When half-Heusler TaIrGe is calculated with r2SCAN with spin-orbit coupling, the spin splitting at the valence edge in r2SCAN is 43 meV, the Rashba coefficient of the valence edge in r2SCAN is 0.38 eV Å, the spin splitting at the conduction edge in r2SCAN is 0.000 meV, the Rashba coefficient of the conduction edge in r2SCAN is 0.01 eV Å and the valley splitting of the valence edge in r2SCAN is 0.000 meV.
We ran r2SCAN with spin-orbit coupling on CaMgTe2 [P4/nmm] and found that its spin splitting at the valence edge in r2SCAN is 0.000 meV, its Rashba coefficient of the valence edge in r2SCAN is 0.00 eV Å, its spin splitting at the conduction edge in r2SCAN is 0.000 meV, its Rashba coefficient of the conduction edge in r2SCAN is 0.00 eV Å and its valley splitting of the valence edge in r2SCAN is 0.000 meV.